Calculated properties

r2SCAN predicts that a pair of substitutional tantalum (replacing copper) and interstitial oxygen atoms in Cu in No. 225 (supercell size: 108 sites) (remark: not checked against measurements) has a maximum binding energy among the configurations examined (attraction positive) of 1.006 eV.